## monoclinic W₂AgErO₈ in C2/m, monoclinic
HSE06 results
formation energy from the elements: -2.30 eV per atom

## Zn2BeO3 in Cmc21
r²SCAN results
electronic contribution to the dielectric constant from r2SCAN: 3.71

## Sc3IrAg2 in P-3m1, spin-orbit: if heavy
the Boltzmann equation for a metal (on r²SCAN's electron-phonon coupling, with PBEsol's spin-orbit correction) results
resistivity due to electron-phonon scattering at room temperature: 28.36 μΩ-cm
r2SCAN electron-phonon resistivity at room temperature in the lowest-resistivity direction, including any SOC correction: 27.27 μΩ-cm
ratio of worst-direction to best-direction resistivity in r2SCAN, after any SOC correction: 1.13
electron MFP at room temperature (r²SCAN, incl. SOC correction if any): 4.6 nm
τ_Drude (300 K, r2SCAN, SOC-corrected where applicable): 9.7 fs
r2SCAN square-wire resistivity ρ (w = 8 nm, T = 300 K, any SOC correction included): 41.4 μΩ-cm

## rhombohedral K₃CuC₄N₄ in R3c, rhombohedral
r²SCAN+rVV10 results
calculated band gap: 4.30 eV

## rock salt InN
HSE06 results
N_v*K* (electrons, HSE06): 0.9
effective mass m* of electrons along the axis of smallest mass from the HSE06 hybrid functional: 0.11 m0
largest principal electron effective mass (HSE06): 0.11 m0
assured Fermi surface complexity factor for electrons from HSE06: 0.9
assured DOS mass m_d* for electrons from HSE06: 0.10 m0

## cubic CrWV₂ in F4̄3m, cubic
r²SCAN results
formation energy from the elements: 0.01 eV per atom

## hexagonal Au₃Ag₂Ba in P6/mmm, hexagonal
r²SCAN results
ρ_calc: 11.71 g/cm^3
E_hull (compound itself excluded from the hull): 61 meV per atom
energy of cohesion: 3.39 eV per atom
electronic density of states at the Fermi level N(E_F): 0.56 per eV per atom

## Sr3Ga2O6 in I4/mmm
HSE06 results
calculated minimum direct band gap: 3.57 eV
calculated fundamental gap including spin–orbit effects: 2.85 eV